Relaxed structures from a DFT study of As on O's site at the perfect basal screw dislocation in ZnO (P63mc)

They can include metastable forms and reference structures, such as a clean host or a free molecule. Learned potentials proposed many of the starting structures, and made any amorphous part.

The defect in the dipole's cell (AsO287Zn288, charge -1), relaxed in r2SCAN:
576
Lattice="16.8602 -15.5683 1.6174 16.7856 15.5684 -1.618 0 0 12.941" pbc="T T T"
Zn 10.49 8.123 -0.705
O 23.589 7.481 -0.62
Zn 23.603 5.513 -0.504
O 12.348 7.5 -0.5
Zn 21.727 8.115 -0.456
O 21.726 10.089 -0.456
Zn 12.405 10.655 -0.528
O 21.75 4.864 -0.35
Zn 12.365 5.515 -0.416
O 17.982 7.478 -0.384
Zn 16.115 8.1 -0.394
O 16.109 10.076 -0.411
Zn 17.979 10.698 -0.386
O 16.122 4.882 -0.311
Zn 17.989 5.504 -0.295
O 17.963 12.673 -0.309
Zn 16.098 13.298 -0.324
O 12.342 2.288 -0.194
Zn 21.759 2.887 -0.176
O 17.976 2.288 -0.133
Zn 16.109 2.91 -0.133
O 16.132 -0.299 0.121
O 21.771 -0.306 0.142
Zn 17.997 0.319 0.1
Zn 12.38 0.328 0.194
O 3.93 2.287 0.205
Zn 16.127 -2.271 0.294
Zn 21.745 -2.278 0.344
Zn 23.668 0.283 0.265
Zn 30.134 2.958 0.263
O 12.385 -2.898 0.392
O 10.538 -0.293 0.416
Zn 7.72 2.867 0.446
Zn 12.39 -4.87 0.508
O 23.614 -2.918 0.502
Zn 23.6 -4.895 0.585
Zn 10.531 -2.255 0.599
O 7.721 4.848 0.565
O 10.527 -5.483 0.717
As 26.972 0.626 0.738
O 27.349 -5.423 0.847
Zn 27.326 -2.72 0.84
O 26.535 2.499 0.772
Zn 26.408 5.514 0.792
O 9.55 7.475 0.908
Zn 6.801 -4.839 0.994
O 6.792 -2.862 1.023
Zn 9.553 5.486 0.977
Zn 24.526 8.124 0.997
O 24.563 4.87 1.112
Zn 13.309 8.086 1.122
O 13.313 10.066 1.089
O 29.199 -2.896 1.165
Zn 4.929 -2.264 1.229
O 9.492 2.255 1.241
O 13.312 4.886 1.196
O 15.173 7.477 1.221
O 20.788 7.482 1.156
Zn 18.92 8.102 1.233
O 18.918 10.077 1.228
Zn 15.179 10.701 1.209
Zn 20.784 10.707 1.161
Zn 6.783 0.359 1.289
Zn 24.553 2.912 1.291
O 18.928 4.884 1.322
Zn 15.18 5.5 1.304
Zn 20.792 5.508 1.252
O 15.147 12.677 1.288
Zn 18.906 13.297 1.308
O 4.94 -0.292 1.434
Zn 29.286 0.469 1.372
O 20.781 2.28 1.43
Zn 13.294 2.916 1.422
O 32.958 -0.3 1.466
Zn 1.182 0.323 1.489
O 15.158 2.292 1.481
Zn 18.915 2.911 1.482
O 18.934 -0.307 1.719
Zn 15.186 0.322 1.733
Zn 20.799 0.318 1.737
O 15.193 -13.281 1.783
Zn 18.933 -12.655 1.764
O 13.327 -0.3 1.813
Zn 4.877 2.91 1.824
O 18.938 -10.683 1.929
O 15.188 -2.892 1.91
Zn 18.934 -2.279 1.894
Zn 20.806 -10.069 1.993
Zn 15.222 -10.047 1.962
O 15.201 -8.077 2.025
Zn 18.933 -7.47 2.004
O 18.933 -5.495 1.988
Zn 15.196 -4.864 2.013
Zn 20.801 -4.885 2.047
O 20.803 -2.908 1.957
Zn 13.321 -2.27 2.007
O 24.408 -0.354 2.013
Zn 9.549 0.342 2.021
O 6.712 2.261 2.037
O 29.271 2.426 1.967
O 13.349 -10.649 2.085
O 20.799 -8.095 2.077
Zn 13.336 -7.452 2.141
O 13.331 -5.481 2.13
O 24.537 -5.52 2.21
O 9.575 -2.877 2.22
Zn 24.504 -2.293 2.15
Zn 6.758 5.456 2.187
Zn 24.538 -7.508 2.253
Zn 9.594 -4.851 2.335
O 9.593 -8.081 2.36
O 27.359 4.959 2.435
Zn 26.375 -4.93 2.518
O 26.381 -2.906 2.497
Zn 27.468 3.017 2.493
Zn 10.497 8.064 2.537
O 7.736 -5.471 2.613
Zn 7.746 -2.236 2.647
O 10.512 4.865 2.593
O 23.585 7.484 2.61
Zn 23.592 5.515 2.717
O 12.361 7.468 2.735
Zn 12.372 10.673 2.711
O 3.988 -2.886 2.843
Zn 30.15 -2.247 2.797
Zn 12.369 5.491 2.819
O 17.982 7.482 2.849
Zn 16.113 8.098 2.838
Zn 21.722 8.112 2.775
O 16.114 10.074 2.819
O 21.723 10.088 2.777
Zn 17.983 10.696 2.847
O 7.793 -0.263 2.868
O 23.551 2.282 2.895
Zn 10.487 2.902 2.856
O 16.118 4.881 2.92
O 21.729 4.898 2.879
Zn 17.984 5.508 2.935
O 17.971 12.67 2.923
Zn 16.103 13.285 2.91
O 30.157 -0.277 2.959
Zn 26.144 0.356 2.962
O 12.343 2.288 3.038
Zn 21.692 2.933 3.048
O 2.129 -0.301 3.101
Zn 3.992 0.335 3.057
Zn 32.036 0.321 3.097
O 17.969 2.288 3.097
Zn 16.101 2.91 3.098
Zn 17.988 0.319 3.329
O 17.996 -13.281 3.381
Zn 16.134 -12.655 3.403
O 16.123 -0.301 3.353
O 21.652 -0.32 3.408
Zn 12.379 0.326 3.425
O 3.932 2.285 3.44
Zn 18.006 -10.062 3.548
O 17.99 -2.898 3.509
Zn 16.122 -2.273 3.528
Zn 23.451 0.37 3.534
O 16.136 -10.685 3.585
O 21.747 -10.686 3.61
O 17.997 -8.089 3.623
Zn 16.133 -7.457 3.645
O 16.129 -5.486 3.634
Zn 17.997 -4.871 3.604
O 12.385 -2.899 3.628
Zn 21.716 -2.293 3.587
O 10.537 -0.294 3.649
Zn 30.201 2.95 3.604
Zn 12.447 -10.043 3.73
Zn 21.741 -7.494 3.695
O 21.73 -5.516 3.668
Zn 12.392 -4.87 3.75
Zn 7.719 2.857 3.68
O 12.401 -8.071 3.761
Zn 23.587 -4.903 3.836
O 23.576 -2.929 3.772
Zn 10.531 -2.256 3.834
O 7.717 4.837 3.8
O 23.603 -8.13 3.87
O 26.311 2.235 3.927
Zn 10.536 -7.462 3.982
O 10.529 -5.485 3.957
Zn 26.374 5.53 4.047
O 27.368 -5.518 4.092
Zn 27.37 -2.33 4.132
Zn 6.798 -4.838 4.23
Zn 9.552 5.461 4.217
O 9.547 7.443 4.151
Zn 24.512 8.123 4.233
O 6.792 -2.862 4.259
O 27.391 -0.376 4.267
O 24.531 4.886 4.344
O 13.317 10.051 4.315
O 29.227 -2.92 4.404
O 13.314 4.877 4.435
O 20.785 7.493 4.394
Zn 13.31 8.076 4.353
Zn 15.18 10.683 4.443
Zn 20.784 10.705 4.397
Zn 4.927 -2.266 4.464
Zn 6.783 0.355 4.525
O 9.494 2.253 4.476
Zn 24.517 2.922 4.492
Zn 15.18 5.498 4.538
Zn 20.782 5.522 4.494
O 15.178 7.473 4.455
Zn 18.915 8.105 4.469
O 18.917 10.079 4.465
O 15.175 12.655 4.528
Zn 18.907 13.292 4.545
Zn 29.205 0.313 4.615
O 18.919 4.891 4.556
O 4.939 -0.293 4.668
O 32.978 -0.314 4.702
Zn 1.196 0.317 4.725
O 15.158 2.29 4.716
O 20.757 2.293 4.667
Zn 13.292 2.909 4.659
Zn 18.891 2.921 4.718
O 15.238 -13.289 5.046
Zn 18.934 -12.657 4.999
O 13.322 -0.3 5.048
O 18.892 -0.309 4.967
Zn 15.181 0.32 4.967
Zn 20.735 0.338 5.011
O 15.185 -2.898 5.146
Zn 18.912 -2.282 5.133
O 24.604 -0.292 5.103
O 29.139 2.255 5.148
Zn 4.879 2.906 5.059
O 18.938 -10.686 5.167
Zn 20.806 -10.072 5.229
Zn 15.227 -10.046 5.211
Zn 18.932 -7.473 5.241
O 18.925 -5.499 5.225
O 20.775 -2.915 5.201
Zn 13.319 -2.269 5.242
O 15.199 -8.078 5.266
O 20.798 -8.098 5.314
Zn 15.191 -4.871 5.251
Zn 20.793 -4.891 5.285
Zn 9.549 0.341 5.256
O 6.714 2.256 5.275
O 13.359 -10.656 5.372
Zn 13.33 -7.467 5.391
O 13.327 -5.494 5.372
O 24.545 -5.54 5.438
Zn 24.541 -2.289 5.359
Zn 6.758 5.452 5.422
Zn 24.545 -7.52 5.488
O 9.575 -2.878 5.457
O 9.585 -8.074 5.604
Zn 9.59 -4.851 5.569
Zn 27.306 2.856 5.577
O 27.317 4.82 5.645
Zn 26.397 -4.931 5.712
O 26.372 -2.955 5.713
O 7.733 -5.471 5.849
Zn 26.369 0.258 5.839
O 10.516 4.857 5.834
O 23.581 7.482 5.85
Zn 10.497 8.059 5.766
Zn 7.745 -2.238 5.884
Zn 12.381 10.643 5.942
Zn 30.173 -2.289 6.033
Zn 23.58 5.512 5.96
O 12.364 7.464 5.972
Zn 21.72 8.115 6.015
O 21.723 10.09 6.015
O 3.99 -2.888 6.079
O 7.793 -0.264 6.104
O 23.537 2.262 6.1
Zn 10.49 2.895 6.095
O 21.718 4.896 6.114
Zn 12.372 5.487 6.056
O 17.982 7.481 6.088
Zn 16.113 8.092 6.076
O 16.115 10.066 6.059
Zn 17.981 10.696 6.085
Zn 16.106 13.286 6.15
O 30.201 -0.322 6.197
O 16.115 4.882 6.158
Zn 17.98 5.509 6.176
O 17.974 12.669 6.163
O 2.134 -0.306 6.341
Zn 3.996 0.332 6.295
Zn 32.048 0.316 6.323
O 12.347 2.285 6.278
O 17.96 2.291 6.338
Zn 16.092 2.912 6.337
Zn 21.691 2.93 6.279
O 18.016 -13.288 6.625
O 16.103 -0.305 6.594
O 21.725 -0.317 6.599
Zn 17.959 0.324 6.577
Zn 16.164 -12.654 6.663
Zn 12.382 0.325 6.664
Zn 23.56 0.339 6.668
O 3.942 2.282 6.68
O 16.145 -10.687 6.829
O 21.747 -10.69 6.846
Zn 18.012 -10.061 6.789
Zn 17.99 -4.876 6.841
O 17.977 -2.903 6.751
Zn 16.112 -2.276 6.766
Zn 21.717 -2.294 6.809
Zn 30.108 2.887 6.767
O 17.997 -8.089 6.861
Zn 16.131 -7.465 6.889
Zn 21.746 -7.494 6.929
O 16.123 -5.493 6.873
O 21.739 -5.516 6.899
O 12.386 -2.897 6.865
O 10.538 -0.291 6.886
Zn 7.72 2.859 6.918
Zn 12.381 -10.071 6.976
O 12.377 -8.1 7.002
Zn 12.39 -4.867 6.985
Zn 23.599 -4.897 7.048
O 23.581 -2.916 6.968
O 7.718 4.838 7.037
O 23.603 -8.136 7.106
Zn 10.53 -2.253 7.07
Zn 10.525 -7.451 7.223
O 10.527 -5.481 7.195
O 26.303 2.085 7.193
O 27.371 -5.527 7.317
Zn 27.391 -2.407 7.31
O 27.496 -0.448 7.258
Zn 26.372 5.481 7.255
O 9.547 7.445 7.386
Zn 6.798 -4.84 7.468
O 6.792 -2.864 7.496
Zn 9.553 5.462 7.452
Zn 24.521 8.114 7.466
O 29.248 -2.953 7.649
O 24.528 4.841 7.57
O 20.783 7.49 7.632
Zn 13.312 8.074 7.59
O 13.318 10.048 7.562
Zn 20.783 10.705 7.635
Zn 4.928 -2.267 7.701
O 9.494 2.256 7.716
Zn 24.518 2.871 7.703
O 13.316 4.877 7.675
Zn 20.777 5.52 7.732
O 15.18 7.47 7.696
Zn 18.914 8.104 7.708
O 18.917 10.078 7.703
Zn 15.181 10.683 7.679
Zn 29.247 0.276 7.837
Zn 6.784 0.357 7.761
O 18.916 4.887 7.794
Zn 15.183 5.495 7.781
O 15.174 12.655 7.768
Zn 18.908 13.294 7.783
O 4.942 -0.295 7.906
O 32.979 -0.312 7.941
O 20.757 2.282 7.894
Zn 13.295 2.909 7.899
Zn 1.197 0.318 7.961
O 15.163 2.292 7.961
Zn 18.893 2.917 7.955
Zn 18.948 -12.656 8.241
O 18.903 -0.312 8.185
Zn 15.184 0.323 8.216
Zn 20.754 0.322 8.196
O 15.186 -13.289 8.26
O 13.324 -0.296 8.29
O 24.558 -0.327 8.286
Zn 4.882 2.911 8.299
O 18.945 -10.685 8.405
Zn 15.191 -10.07 8.439
O 15.183 -2.897 8.389
O 20.78 -2.919 8.423
Zn 18.916 -2.284 8.364
O 29.13 2.223 8.373
Zn 20.812 -10.07 8.465
O 15.186 -8.097 8.499
O 20.8 -8.097 8.548
Zn 18.935 -7.472 8.477
O 18.926 -5.499 8.459
Zn 15.188 -4.87 8.489
Zn 20.795 -4.894 8.514
Zn 13.319 -2.264 8.481
Zn 9.551 0.344 8.494
O 6.716 2.26 8.514
O 13.328 -10.716 8.584
Zn 13.323 -7.472 8.616
O 13.325 -5.5 8.604
Zn 24.529 -2.316 8.578
Zn 24.546 -7.517 8.717
O 24.545 -5.536 8.662
O 9.575 -2.872 8.692
Zn 26.383 0.215 8.687
Zn 6.761 5.46 8.657
O 9.586 -8.116 8.83
Zn 9.587 -4.842 8.806
Zn 27.303 2.84 8.793
Zn 26.398 -4.925 8.922
O 26.374 -2.945 8.92
O 27.312 4.804 8.868
Zn 10.499 8.065 8.994
O 7.736 -5.48 9.084
Zn 7.743 -2.233 9.12
O 10.513 4.867 9.075
O 23.582 7.472 9.079
Zn 23.579 5.501 9.177
O 12.361 7.468 9.208
Zn 12.371 10.671 9.168
O 3.99 -2.888 9.317
Zn 30.174 -2.289 9.269
O 7.794 -0.262 9.341
O 23.543 2.264 9.339
Zn 10.488 2.904 9.335
O 21.718 4.886 9.346
Zn 12.371 5.491 9.292
O 17.985 7.477 9.327
Zn 16.117 8.093 9.313
Zn 21.722 8.11 9.251
O 16.116 10.068 9.297
O 21.724 10.085 9.251
Zn 17.983 10.696 9.322
O 16.123 4.88 9.399
Zn 17.99 5.504 9.42
O 17.972 12.67 9.4
Zn 16.106 13.289 9.387
O 30.195 -0.323 9.455
Zn 3.996 0.336 9.53
O 12.344 2.291 9.517
Zn 21.687 2.92 9.508
O 2.134 -0.303 9.578
Zn 32.043 0.314 9.562
O 17.98 2.288 9.584
Zn 16.11 2.909 9.579
O 16.13 -0.299 9.831
O 21.676 -0.333 9.806
Zn 17.997 0.318 9.818
Zn 23.501 0.332 9.833
O 18.002 -13.286 9.852
Zn 16.144 -12.658 9.868
Zn 12.38 0.331 9.904
O 3.933 2.286 9.912
Zn 18.005 -10.062 10.018
O 17.991 -2.898 9.99
Zn 16.123 -2.271 10.002
Zn 21.718 -2.302 10.037
Zn 30.138 2.911 9.951
O 16.139 -10.69 10.05
O 21.751 -10.685 10.083
O 17.996 -8.089 10.094
Zn 16.13 -7.467 10.111
O 16.128 -5.494 10.104
O 21.73 -5.517 10.135
Zn 17.995 -4.872 10.077
O 12.383 -2.894 10.1
O 10.538 -0.288 10.124
Zn 12.375 -10.082 10.191
O 12.376 -8.11 10.229
Zn 21.743 -7.495 10.165
Zn 12.388 -4.863 10.214
O 23.58 -2.941 10.188
Zn 7.721 2.869 10.155
O 23.606 -8.125 10.341
Zn 23.592 -4.913 10.273
Zn 10.53 -2.249 10.307
O 27.439 -0.369 10.256
O 7.723 4.851 10.273
Zn 10.525 -7.455 10.44
O 10.527 -5.485 10.423
O 27.366 -5.516 10.54
Zn 27.379 -2.324 10.495
O 26.292 2.236 10.478
Zn 26.362 5.514 10.459
O 9.552 7.477 10.628
Zn 6.797 -4.841 10.7
O 6.792 -2.865 10.73
Zn 9.555 5.488 10.69
Zn 24.514 8.116 10.698
O 24.522 4.878 10.805
Zn 13.31 8.083 10.819
O 13.311 10.064 10.787
O 29.211 -2.921 10.883
Zn 4.928 -2.264 10.936
O 13.313 4.888 10.915
O 15.174 7.476 10.931
O 20.791 7.479 10.87
Zn 18.923 8.101 10.944
O 18.919 10.076 10.939
Zn 15.181 10.692 10.91
Zn 20.784 10.707 10.868
Zn 6.783 0.362 10.996
O 9.492 2.259 10.952
Zn 24.473 2.918 10.955
O 18.935 4.879 11.034
Zn 15.183 5.5 11.014
Zn 20.801 5.506 10.98
O 15.155 12.665 11.001
Zn 18.907 13.297 11.019
O 4.941 -0.292 11.142
Zn 29.176 0.333 11.05
Zn 13.296 2.918 11.136
O 32.979 -0.309 11.178
Zn 1.195 0.322 11.197
O 15.16 2.293 11.192
O 20.802 2.275 11.151
Zn 18.932 2.906 11.198
O 18.946 -0.305 11.432
Zn 15.188 0.324 11.445
O 15.202 -13.289 11.483
Zn 18.936 -12.656 11.47
O 24.396 -0.357 11.45
O 13.329 -0.298 11.522
Zn 20.818 0.309 11.464
Zn 26.166 0.427 11.475
Zn 4.877 2.911 11.532
O 18.941 -10.685 11.635
O 15.188 -2.893 11.62
Zn 18.934 -2.278 11.603
O 29.187 2.287 11.573
Zn 15.205 -10.06 11.664
Zn 20.808 -10.069 11.7
O 15.192 -8.088 11.73
Zn 18.935 -7.469 11.709
O 18.934 -5.494 11.695
Zn 15.194 -4.865 11.719
O 20.802 -2.906 11.673
Zn 13.322 -2.267 11.715
Zn 9.549 0.348 11.731
O 6.713 2.264 11.746
O 13.34 -10.693 11.797
O 20.8 -8.095 11.785
Zn 13.33 -7.457 11.831
O 13.329 -5.487 11.83
Zn 20.802 -4.883 11.755
Zn 24.507 -2.303 11.799
O 24.537 -5.522 11.902
O 9.574 -2.877 11.926
Zn 27.409 3.025 11.923
Zn 6.758 5.463 11.893
Zn 24.543 -7.509 11.955
Zn 9.588 -4.849 12.039
O 9.584 -8.088 12.053
Zn 26.382 -4.923 12.121
O 26.389 -2.888 12.134
O 27.344 4.952 12.081
O 7.733 -5.478 12.317
O 10.514 4.872 12.304
Zn 7.745 -2.234 12.353
Zn 30.164 -2.255 12.486
O 3.988 -2.887 12.551
O 7.793 -0.261 12.574
O 23.634 2.237 12.635
Zn 10.489 2.909 12.567
O 30.163 -0.298 12.661
O 2.129 -0.301 12.815
Zn 3.992 0.336 12.765
Zn 32.027 0.324 12.783
O 17.997 -13.282 13.087
Zn 16.137 -12.655 13.104
O 17.995 -2.896 13.22
O 16.139 -10.686 13.283
O 21.749 -10.684 13.317
Zn 18.007 -10.06 13.251
O 17.997 -8.087 13.327
Zn 16.132 -7.46 13.344
O 16.13 -5.487 13.337
Zn 17.998 -4.87 13.31
Zn 12.426 -10.016 13.408
Zn 21.742 -7.489 13.4
O 21.742 -5.511 13.372
O 12.393 -8.056 13.458
O 23.605 -8.121 13.576
Zn 10.524 -7.458 13.677
